Calculated properties

Within r2SCAN, CaLaYO4 (space group #62) is found to have a volume of 14.6 Å³/atom.